Calculated properties

Formula, Symmetry, System, Functional, Remark, Formation energy [eV/atom], experiment
tetragonal Cu2CrS4, I-42m, "sheet, 1L nanosheet", r2SCAN+rVV10, -, -0.42, -
orthorhombic Li3Ta2NbCo3Al3, Imm2, -, PET-OMat-S+D3(BJ) (machine-learned potential), -, -0.39, -
tetragonal Nb2Ru3Al, P4/mmm, -, optB86b-vdW, doubtful: it includes the strain energy of another functional's geometry, -0.44, -
orthorhombic RhPtGe2, Pmn2_1, -, PET-OMat-S (machine-learned potential), -, -0.53, -
BaCaAl4Se4Te4, C222, -, MACE-MPA-0 (machine-learned potential), -, -1.05, -
orthorhombic TiRh, Cmcm, -, MACE-MPA-0 (machine-learned potential), -, -0.74, "TiRh (phase not stated): formation enthalpy = -143 kJ/mol (calorimetry at 1400 K, high-temperature mixing calorimetry)"
rhombohedral K2Na2HgAs2, R-3m, -, HSE06, -, -0.47, -
orthorhombic Ru3CuAl8, Immm, -, MACE-MPA-0 (machine-learned potential), -, -0.51, -
trigonal Li2TeF6, P312, -, PBEsol, -, -2.45, -
rhombohedral Ta2Cr2O11, R-3m, "sheet, 1L nanosheet", r2SCAN+rVV10, -, -2.34, -
Magnéli phase Ti6O11, -, -, HSE06, doubtful: it includes the strain energy of another functional's geometry, -3.16, formation enthalpy = -5248.1 kJ/mol (298 K)
monoclinic Ir2Co2NiAl5, P2/m, -, BEEF-vdW, doubtful: it includes the strain energy of another functional's geometry, -0.74, -
cubic RhPS, P2_13, -, r2SCAN, -, -0.86, -
Li4SO3H4, Pm, -, r2SCAN, -, -1.44, -
monoclinic TiMnSe4, C2/m, "sheet, 1L nanosheet", r2SCAN+rVV10, -, -0.90, -
UNI, P4/nmm, "sheet, 1 layer", PET-OMat-S (machine-learned potential), doubtful: it includes the strain energy of another functional's geometry, -1.43, -